First-principles data

Q: What does r²SCAN give for the (1 1 0) Co$_2$GaAl surface (Fm$\bar{3}$m) (top layer Co$_2$GaAl, then Co$_2$GaAl)?
A: The surface formation energy is 2.00 J/m^2.

Task: estimate the r2SCAN with HSE06 band edges result for $\mathrm{Al_{Zn}}$ in spinel ZnSc$_2$O$_4$ (in the growth that favours it most).
Answer: formation energy (charge +1, Fermi level at VBM) -2.62 eV and formation energy (charge 0, Fermi level at VBM) 2.24 eV